DFT results

According to r²SCAN+rVV10, orthorhombic NaLiPo (Pnma) has a mean electron effective mass of 0.15 m_e. At the r²SCAN level, α-B2O3 shows an electrons per atom (filled shells, B 2p) of 1.1, a band centre from the valence band top (filled shells, B 2p) of -4.69 eV, an electrons per atom (filled shells, O 2p) of 4.9 and a band centre from the valence band top (filled shells, O 2p) of -2.76 eV. According to r²SCAN+rVV10, trigonal CsBiMgBr6 (P312) has an electron density of states mass of 2.2 m_e, an effective density of conduction states at 300 K of 7.9e+19 per cm³, a distance to the next conduction band of 0.14 eV, a hole mass of 14 m_e, a hole density of states mass of 21 m_e and an effective density of valence states at 300 K of 2.4e+21 per cm³. At the r²SCAN level, monoclinic Y2CuSn2 (C2/m) shows a formation energy of -0.69 eV/atom. At the r²SCAN+rVV10 level, BaSrCdSbP (Cmc21) shows a quadrupole coupling size (Sr) of 15.4 MHz, a highest NQR line (Sr) of 2.53 MHz, a field gradient Vzz (Cd) of -5.60 ×10²¹ V/m², a field gradient's asymmetry (Cd) of 0.40, a field gradient Vzz (Sb) of -21.9 ×10²¹ V/m² and a field gradient's asymmetry (Sb) of 0.64. At the r²SCAN level, monoclinic Y3Pd2Sn4 (C2/m) shows a plasma frequency of 3.15 eV, a rms Fermi velocity of 4.01 ×10⁵ m/s, a resistivity times mean free path of 21.9 ×10⁻¹⁶ Ω m², a lowest plasma frequency of 2.68 eV, a highest plasma frequency of 3.53 eV and a resistivity times mean free path along best axis of 18.1 ×10⁻¹⁶ Ω m². At the r²SCAN level, monoclinic Pd6CuGa5 (P2/m) shows a reflectance (450 nm) of 35 %, a reflectance (550 nm) of 48 %, a reflectance (633 nm) of 64 % and a reflectance (650 nm) of 67 %. At the r²SCAN+U level, monoclinic FrMnHP3O10 (C2) shows a theoretical least direct gap of 1.53 eV and a theoretical band gap with spin-orbit coupling of 1.22 eV. According to r²SCAN+rVV10, Ba6RhO (P-31m) has a nearest neighbours (Ba–O) of 2.80 Å and a nearest neighbours (Ba–Rh) of 2.96 Å. According to r²SCAN+rVV10, monoclinic Au2TeSe (Cm) has a permittivity at 633 nm (ε1) of 2.7 and a permittivity at 633 nm (ε2) of 19. According to r²SCAN, Fe3Rh2 (P4/mmm) has an interband ε2 (3 eV) of 21 and an interband ε2 (5 eV) of 6.4. At the r²SCAN+rVV10 level, Ni2HfTe3 (P21/m) shows a states at Fermi level with spin-orbit coupling of 0.65 per eV per atom.